Simulation summary

## CaAuGa in Pnma, (101) surface
r2SCAN meta-GGA results
electron work function: 2.96 eV

## P4/mmm CoPt(001)/Cmcm SnSe(010) interface
r2SCAN+rVV10 results
shortest interatomic distance across the interface: 2.34 Å
interface dipole potential step ΔV: 0.398 eV

## P-3m1 Sb2Te(0001)/Cmcm Ca3VN3(001) interface
r2SCAN+rVV10 results
remark: this method failed a lab check: work of separation
interface separation energy: 0.852 J/m2

## Im-3m Mo(110)/Cmcm BaZnOS(110) interface, coincidence cell 2
r2SCAN+rVV10 results
remark: this method failed a lab check: work of separation
interface separation energy: 2.29 J/m2

## Pd(001) on TiO2(101) (anatase structure)
r2SCAN+rVV10 with HSE06 band edges results
φBn: 0.477 eV
measured: Pd on TiO2: Schottky barrier for electrons 0.67 eV (initial value in air, before hydrogen exposure)

## I4/mmm In(101) on Fm-3m PtIn2(111)
r2SCAN+rVV10 results
interface separation energy: 1.35 J/m2
shortest interatomic distance across the interface: 2.75 Å
work function of In minus that of PtIn2: -0.349 eV

## P6/mmm MgB2(0001)/P-3m1 SnSe2(0001) interface, coincidence cell 2
r2SCAN+rVV10 results
remark: this method failed a lab check: work of separation
interface separation energy: 2.05 J/m2

## Fd-3m Si(111) on I41/amd ZrSiO4(100)
r2SCAN+rVV10 with HSE06 band edges results
valence band offset ΔEv (positive if lower in ZrSiO4): 4.76 eV
conduction band offset ΔEc (positive if lower in ZrSiO4): -0.615 eV

## F-43m GaN(100)/I4/mmm Rb2CaH4(001) interface
r2SCAN+rVV10 results
interface separation energy: 1.79 J/m2
shortest interatomic distance across the interface: 1.69 Å
interface dipole potential step ΔV: 3.22 eV

## Im-3m Li(100) on Pm-3m LaPd3(100), fit 2
r2SCAN+rVV10 results
interface separation energy: 2.71 J/m2
shortest interatomic distance across the interface: 2.44 Å
work function of Li minus that of LaPd3: -1.78 eV

## Fm-3m Co(111) contact on Fm-3m CaTe(100)
r2SCAN+rVV10 with HSE06 band edges results
remark: this method failed a lab check: a barrier's change between two metals on one substrate
φBn: 0.566 eV
φBp: 1.46 eV

## amorphous Y0.6Al0.4O1.5 in contact with 4H-SiC
r2SCAN meta-GGA results
remark: a learned potential made the glass
density of the dielectric: 4.29 g cm⁻³
ε_inf (insulator): 3.35

## P42/mnm MgSb2O6(100) on P42/mnm SnO2(100)
r2SCAN+rVV10 with HSE06 band edges results
valence band offset ΔEv (positive if lower in SnO2): -0.119 eV
conduction band offset ΔEc (positive if lower in SnO2): 0.300 eV

## In0.5Ga0.5P/In0.0625Al0.6875Ga0.25As0.125P0.875 heterojunction grown on GaAs(001)
HSE06 + SOC results
conduction band offset ΔEc (positive if lower in In0.5Ga0.5P): -0.255 eV
valence band offset ΔEv (positive if lower in In0.0625Al0.6875Ga0.25As0.125P0.875): 0.195 eV
computed band gap of In0.5Ga0.5P: 1.94 eV
computed band gap of In0.0625Al0.6875Ga0.25As0.125P0.875: 1.88 eV

## P6/mmm VB2(10-11) on Pnma Ni2Si(101)
r2SCAN+rVV10 results
interface separation energy: 3.47 J/m2
shortest interatomic distance across the interface: 1.99 Å
work function of VB2 minus that of Ni2Si: -0.248 eV

## Au(111) on YF3(010) (β-YF3 structure)
r2SCAN+rVV10 results
remark: this method failed a lab check: a work of adhesion's change between two substrates
work of interfacial separation per unit area: 0.380 J/m2
min(W_sep, 2γ_metal): 0.377 J/m2
equilibrium contact angle: 134 °